At the MACE-MPA-0 (machine-learned potential) level, TiFe2Co2Ni7 in P-4m2 shows an atomic volume of 11 Å3/atom.